Calculated properties

PBE0 gives Ge₈S₃Se₂Te₃ in C2/m, monoclinic (external pressure of 6 GPa) a computed smallest valence-to-conduction band gap at the same k-point of 0.198 eV. HSE06@PBE predicts that hafnium zirconium oxide (HfZrO₄) in Pc, monoclinic (-1% uniaxial deformation along [010]) has a computed smallest valence-to-conduction band gap at the same k-point of 6.173 eV. mBJ predicts that scandium gallium aluminum nitride (Sc₂GaAlN₄) in R3m, rhombohedral has a computed smallest valence-to-conduction band gap at the same k-point of 2.333 eV. PBEsol predicts that Sn₂Ge₂SeTe₃ in Cm, monoclinic has a computed smallest valence-to-conduction band gap at the same k-point of 0.437 eV.